| compound | space group | case | theory | remark | calculated bandgap energy [eV] |
|---|---|---|---|---|---|
| MgIr2Sn2 | P-3m1 | +0.75% biaxial strain in the (11-20) plane | DFT-HSE06 | - | 0.00 |
| OsHBr₆ | C2/m | at 2 GPa | TPSSh | - | 0.89 |
| WVC₂ | R3̄m | on the lattice of WTiC2 | DFT-r2SCAN | - | 0.00 |
| ordered Ta₀.₇₅Nb₀.₂₅AsSe | Pm | - | DFT (LDA) | - | 0.00 |
| TiAl3-type TaNi₃ | - | -3.6% biaxial strain in the (001) plane | DFT-r2SCAN | - | 0.00 |
| In₆N₅P | P31m | - | r2SCAN+rVV10 | doubtful: the gap is so narrow that the bands may be crossed or inverted | 0.04 |
| Sr₆SnSiNF | F4̄3m | - | DFT-HSE06 | - | 0.38 |
| IrCoGeSi | Pmn2₁ | - | optB86b-vdW | - | 0.00 |